crystal, symmetry, system, functional, remark, result
tetragonal Sr2ScTaO6, #87, -, DFT-PBEsol, -, wavenumber of the lowest-lying optical phonon at the Brillouin zone centre (negative if imaginary) -51.24 cm-1; average ε∞ 4.732; long-wavelength refractive index n∞ averaged over polarisation directions 2.175; Δn (ne − no) 0.025
cubic NaIr2, #227, keeping the NaPt2 lattice, HISS, -, theoretical VBM–CBM gap 0.00 eV
orthorhombic Cu2SnSiO6, #25, +2.25% [100]/[010] shear strain, PBEsol+U, not the ground state; doubtful: it relaxed to a cell whose proportions differ from the given one's by over 8%, maximum local spin moment 0.753 Bohr magnetons; total energy per atom referenced to zero strain 0.464 meV/atom; shear stress 0.569 GPa
monoclinic Sr9PN5, #8, -, hybrid DFT (HSE06), -, average volume per atom 23.3 Å^3/atom
Ta2NbV3Mn6, Cmmm, -, DFT (r2SCAN), -, density of states N(E) averaged over approximately EF ± 0.4 eV 0.355 states/eV per atom; ω_max(Γ) of the simulation cell 353.7 cm-1; mixing energy relative to NbVMn2 and TaVMn2 in the P4/mmm structure 0.445 meV/atom
NbPt, P4/nmm, -, rSCAN, -, heat of formation -0.45 eV/atom
SnSi7, Cmm2, -, SCAN+rVV10, -, average volume per atom 22.6 Å^3/atom
rhombohedral Pt3Cu2, #166, -, hybrid DFT (HSE06), -, heat of formation -0.20 eV/atom